Computed values

We ran revTPSS on tetragonal ZrSiO4 (space group I41/amd, tetragonal) and found that its energy of formation is -3.19 eV per atom. In experiments on it, the formation enthalpy is -2033.4 kJ/mol (zircon).
We ran HSEsol on RbOs2O6 (space group Fd-3m) and found that its energy of formation is -1.16 eV per atom.
We ran RPBE on alpha-BiNbO4 and found that its energy of formation is -1.96 eV per atom.
We ran LAK on Ag7PbP3S12 (space group P21/c) (remark: it relaxed far from the starting structure) and found that its energy of formation is -0.39 eV per atom.